amorphous phase of InGaZnO4 (270 K/ps quench), O atom (bonded to 2 Ga and 1 Zn; 2.93 Å from the defect) at an O vacancy (charge +2; the missing O was bonded to 1 In, 1 Ga and 2 Zn; nearest metals Ga at 2.2 Å, In at 2.4 Å, Zn at 2.7 Å, Zn at 2.9 Å and Ga at 3.3 Å) | LAK on r²SCAN geometries (remark: such values missed their lab check; a learned potential made the glass) | quadrupole coupling C_Q of ¹⁷O: 5.00 MHz